Calculated properties

Within r2SCAN+rVV10, C$_{38}$H$_{34}$Br$_2$P$_2$Pd [P-1] is found to have a nearest-neighbour bond length d(C–H) of 1.08 Å, a minimum C–C interatomic distance of 1.38 Å, a nearest-neighbour bond length d(C–P) of 1.81 Å, a nearest-neighbour bond length d(Pd–P) of 2.35 Å and a nearest-neighbour bond length d(Pd–Br) of 2.45 Å.